Calculations on a substitutional silicon impurity at the gallium site (5-fold site) in Al$_{4}$Ga$_{3}$MgSr$_{2}$ in C222 (1/9 substitution) with HSE12s yield a density of states within about 0.4 eV of the Fermi level of 0.236 states/eV per atom.
Calculations on Ru2SnPb3 in Fmm2 with OFR2 yield a density of states within about 0.4 eV of the Fermi level of 0.800 states/eV per atom and an energy of mixing from RuSn2 and RuPb2 in the I4/mcm structure of 12.60 meV/atom.